Calculated properties

Hg3ZnSeTe3 (Pmm2, No. 25) (+2.4% biaxial strain parallel to (001)) was studied in r2SCAN, where its V/N equals 32.6 Å^3/atom.